Q: What does PET-OMat-S (machine-learned potential) give for Ru6Cu2IrCo6 in Cm, monoclinic (+1.6% [001] uniaxial strain, lateral dimensions fixed) (remark: not the ground state)?
A: The energy difference ΔE with respect to the unstrained lattice is 3.593 meV atom⁻¹ and the σ (uniaxial, tension positive) is 5.625 GPa.

Task: estimate the PET-OMat-S (machine-learned potential) result for Ag5CoSn2 in R3m, rhombohedral.
Answer: bulk elastic modulus 79 GPa

Task: estimate the r2SCAN result for Sc2NbSbO8 in Cmmm, orthorhombic (in the Sc2BiSbO8 lattice).
Answer: reciprocal of the direction-averaged inverse hole effective mass 1.974 m0, Hill shear modulus 93.28 GPa, modulus of elasticity (Hill average) 234.9 GPa, ν (Hill average) 0.259 and speed of sound (longitudinal, polycrystalline) 7.719 km s⁻¹

Q: What does PBEsol give for rocksalt RbF in Fm-3m, cubic (+1% [001] uniaxial strain)?
A: The energy difference ΔE with respect to the unstrained lattice is 0.214 meV atom⁻¹ and the σ (uniaxial, tension positive) is 0.525 GPa.